First-principles data

According to optB86b-vdW on r2SCAN geometries, an In dopant on a Ti site in TiSi2 (titanium disilicide) in Cmcm (rich limits from the elemental reference phases or the onset of spontaneous vacancy formation, neglecting secondary compound phases) (remark: not checked against measurements) has a solution energy of In under Ti-rich conditions, relative to bulk In of 5.64 eV and a solution energy of In under Si-rich conditions, relative to bulk In of 3.95 eV.
At the PBEsol on r2SCAN geometries level, a Be dopant on a Mo site in Mo2C (dimolybdenum carbide) in Pbcn (rich limits from the elemental reference phases or the onset of spontaneous vacancy formation, neglecting secondary compound phases) (remark: not checked against measurements) shows a solution energy of Be under Mo-rich conditions, relative to bulk Be of 1.37 eV and a solution energy of Be under C-rich conditions, relative to bulk Be of 1.07 eV.
According to PBEsol on r2SCAN geometries, an Au dopant on a Ta site in TaN (tantalum nitride) in P-62m (lowest-energy inequivalent site, rich limits bounded by the elemental phases or spontaneous vacancy formation, competing compounds not considered) (remark: not checked against measurements; may not be converged with the cell's size) has a solution energy of Au under Ta-rich conditions, relative to bulk Au of 4.95 eV and a solution energy of Au under N-rich conditions, relative to bulk Au of 2.26 eV.
According to DD-PBE0 on r2SCAN geometries, an extra Ni atom in amorphous Ta3N5 (charge +3, Fermi level at mid-gap, mean over cells' lowest sites) (remark: not checked against measurements; a learned potential made the glass) has a solution energy relative to a free Ni atom of -4.41 eV.
At the optB86b-vdW on r2SCAN geometries level, Pt on Os's site in Os in P63/mmc (remark: not checked against measurements) shows a heat of solution of Pt from bulk platinum of 0.47 eV.
At the r2SCAN meta-GGA level, a Sc dopant on an Ir site in IrO2 (iridium oxide) in P42/mnm (rich limits from the elemental reference phases or the onset of spontaneous vacancy formation, neglecting secondary compound phases) (remark: not checked against measurements) shows a solution energy of Sc under Ir-rich conditions, relative to bulk Sc of -6.73 eV and a solution energy of Sc under O-rich conditions, relative to bulk Sc of -9.59 eV.
At the PBEsol on rescaled r2SCAN geometries level, boron trapped by the silicon vacancy in ZrSi2 (zirconium disilicide) in Cmcm (lowest of the inequivalent Si sites, B coordinated by 2 Si, vacancy formation included, B from B2H6 releasing H2, removed Si referenced to the pure element) (remark: not checked against measurements) shows a dissolution energy neglecting zero-point vibrations of 0.64 eV and a solution energy with zero-point vibrational energy (ZPVE) evaluated at the r2SCAN level of 0.28 eV.
According to r2SCAN meta-GGA, an Y dopant on a Si site in NiSi2 (nickel disilicide) in Fm-3m (remark: not checked against measurements) has a dissolution energy of Y with elemental bulk Y and Si as reference states of 1.00 eV.
At the PBEsol on r2SCAN geometries level, a Bi dopant on an Al site in RhAl (rhodium aluminide) in Pm-3m (remark: not checked against measurements) shows a dissolution energy of Bi with elemental bulk Bi and Al as reference states of 4.79 eV.
According to r2SCAN+rVV10 on rescaled r2SCAN geometries, He trapped at a vacancy of Al in OsAl in Pm-3m (He next to 7 Al and 7 Os, one Os atom moved from its own site to a site of Al, including the vacancy's formation, He taken from He gas, removed Al referred to the pure element) (remark: not checked against measurements) has a dissolution energy neglecting zero-point vibrations of 5.00 eV and a solution energy with zero-point vibrational energy (ZPVE) evaluated at the r2SCAN level of 5.09 eV.
At the r2SCAN meta-GGA level, a Cd dopant on a Ti site in Ti2N (dititanium nitride) in P42/mnm (remark: not checked against measurements) shows a dissolution energy of Cd with elemental bulk Cd and Ti as reference states of 4.18 eV.
According to optB86b-vdW on r2SCAN geometries, Bi on Ir's site in IrSi in Pnma (remark: not checked against measurements) has a dissolution energy of Bi with elemental bulk Bi and Ir as reference states of 3.82 eV.